Calculated properties

Crystal & Space group & Case & Theory & Remark & Work function [eV] & expt. \\
\hline
GeSb2Te4 & - & neutral Ge vacancy in a sheet, 28-atom cell & WC & doubtful & 4.52 & - \\
In2GaTe4 & P3m1, trigonal & atomically thin sheet, 2 ML & LDA & doubtful & 4.04 & - \\
ordered W0.5Mo0.5S2 & - & Cl substitutional on S (next to 1 Mo and 2 W) in a sheet, substituted fraction x = 1/24 & PBEsol & doubtful & 3.98 & - \\
delta-WN(11-20) surface & - & film thickness 5.7 Å & PBE & - & 4.51 & WN (phase not stated): work function 5 eV \\
rock-salt InAs & Fm-3m & (001) surface, 14.4 Å film & PBE & - & 4.57 & InAs (zincblende, F-43m): work function 4.55 eV \\
fcc Zr(001) surface & - & film thickness 6.8 Å & PBE & - & 3.77 & Zr (α, P63/mmc): work function 4.05 eV \\
ZrPtSi & Pnma & (010) surface, 5.9 Å film & HSE06 & doubtful: the k-mesh, or the interpolation on it, may be too coarse & 4.39 & - \\
AgIn2(10-11) surface & P-3m1, trigonal & film thickness 8.1 Å & PBE & - & 3.94 & - \\
Fe3Sn(110) surface & Fm-3m, cubic & film thickness 8.4 Å & r2SCAN & - & 4.59 & - \\
Sn & - & (100) film, about 9 Å thick, with Ge for the outermost Sn & PBEsol & - & 4.38 & - \\
KHg2(110) surface & Imma, orthorhombic & film thickness 4.3 Å & PBEsol & - & 2.75 & - \\
AuZnGa & - & (10-10) film, about 12 Å thick (on the ordered crystal's own axes) & PBEsol & - & 4.67 & - \\
FeSb(11-20) surface & P63/mmc, hexagonal & film thickness 8.0 Å & PBEsol & - & 4.54 & - \\
TaTiSi2 & - & thin (100)-oriented layer, thickness t ≈ 10 Å (ordered-cell indices), W substitution at the outermost Ti sites & PBE & - & 4.33 & - \\
Ga2CO(11-20) surface & P3m1, trigonal & film thickness 9.9 Å & PBE+D3 & doubtful & 4.93 & - \\
FeNiB & - & (010) film, about 8 Å thick ({100} on the underlying tetragonal axes), with Co for the outermost Fe & r2SCAN & - & 4.09 & - \\
LiGeSi(11-20) surface & R3m, rhombohedral & film thickness 5.8 Å & PBE & - & 4.00 & - \\
TaVN2(100) surface & Imm2, orthorhombic & film thickness 4.3 Å & r2SCAN+rVV10 & - & 4.14 & - \\
Janus PtSSe & P3m1 & sheet, 3 layers & PBE+D3(BJ) & - & 5.61 & - \\
Ni9Al2Ge & P-3m1 & (0001) surface, 12.2 Å film & PBEsol & - & 4.97 & - \\
VSn2S6 & C2/m, monoclinic & atomically thin sheet, 1 monolayer & PBE+D3(BJ) & - & 6.00 & - \\
fluorite-type CoSi2(110) surface & Fm-3m, cubic & film thickness 9.4 Å & PBE & - & 4.92 & CoSi2 (Fm-3m): work function 4.55 eV (polycrystal) \\
TiPdSi2(100) surface & Pmn21, orthorhombic & film thickness 5.9 Å & PBEsol & - & 4.61 & - \\
Nb2Cr2CN & P4mm & (110) surface, 4.3 Å film & PBE & doubtful & 3.67 & - \\
rock-salt ZrC(001) surface & Fm-3m, cubic & film thickness 11.8 Å & RPBE & - & 3.91 & ZrC (Fm-3m): work function 3.8 eV \\
TaSnSe4 & P2/m, monoclinic & atomically thin sheet, 1 monolayer & optB88-vdW & - & 5.53 & - \\
RuTi & - & thin (110)-oriented layer, about 9 Å thick, with tantalum in place of the outermost titanium & PBE & - & 4.69 & - \\
ordered ThSi0.5Ge0.5 & - & thin (010)-oriented layer, thickness t ≈ 12 Å (ordered-cell indices), Lu substitution at the outermost Th sites & PBEsol & - & 3.69 & - \\
Ti2IrNiSi2(100) surface & Pmn21, orthorhombic & film thickness 5.6 Å & PBEsol & - & 4.58 & - \\
CuSe & - & thin (110)-oriented layer, about 8 Å thick, with oxygen in place of the outermost selenium & PBEsol & - & 5.60 & - \\
Th2S3-type Ti2O3(100) surface & - & film thickness 11.8 Å & PBE & - & 4.56 & Ti2O3 (R-3c): work function 3.9 eV (single crystal, (10-12) face, UHV cleaved) \\
Al4P2S3 & - & thin (11-20)-oriented layer, film thickness ~8 Å, plane indexed on the ordered lattice & RPBE & - & 5.46 & - \\